DFT results

According to r2SCAN, La₃IrAg [Pnma] has an average Bader volume per La atom of 26.4 Å^3, an average Bader volume per Ir atom of 33.5 Å^3 and an average Bader volume per Ag atom of 36.0 Å^3. According to r2SCAN, SrAg₂Zn₁₀ [Fmmm] has an average net Bader charge per Sr atom of 1.34 e, an average net Bader charge per Ag atom of -0.42 e and an average net Bader charge per Zn atom of -0.05 e.